Simulation summary

At the PET-OMAD-S (machine-learned potential) level, Al2TeSe4 (I4/m) shows an elastic constant C44 of 22.23 GPa, a Poisson's ratio (Hill average) of 0.145, a longitudinal speed of sound in a polycrystal of 3.363 km/s, a transverse speed of sound in a polycrystal of 2.167 km/s and an elastic Debye temperature of 242.1 K.

According to SevenNet-0 (machine-learned potential), V8Al4CN3 (#164) has an elastic constant C44 of 30.69 GPa and a Poisson's ratio (Hill average) of 0.398.